Calculated properties

r2SCAN molecular dynamics run on clean W(100), one impact of a neutral 15 eV He atom, normal incidence, impact parameters 1.63 Å to top-layer W and 1.06 Å to W at depth 1.5 Å, slab at 0 K, depth measured from the topmost host atom, positive inward (remark: one trajectory, not a mean) finished: ΔE_pot at 16.3 fs = 9.08 eV, ΔE_pot at 20 fs = 7.27 eV, ΔE_pot at 23.6 fs = 13.02 eV, ΔE_pot at 32.7 fs = 10.19 eV, ΔE_pot at 69 fs = 10.24 eV, ΔE_pot at 100.7 fs = 8.50 eV